Simulation summary

3C-SiC (F-43m) / DFT-PBEsol / lattice constant a: 4.364 Å / density: 3.204 g/cm³ / mean distance to the nearest neighbour: 1.890 Å / shortest distance between two atoms other than H: 1.890 Å [measured: a = 4.36 Å (β (cubic)), density 3.217 g/cm³ (β, zincblende, x-ray)]